| compound | symmetry | case | theory | remark | result |
|---|---|---|---|---|---|
| NbFeAs | No. 216 | - | PBEsol | without LO-TO splitting | top optical phonon 290 cm⁻¹ |
| TiVGe<sub>2</sub>Si<sub>2</sub> | No. 5 | on the lattice of TiNbGe2Si2 | HSE06 | - | density of states within about 0.2 eV of the Fermi level 0.281 states/eV per atom |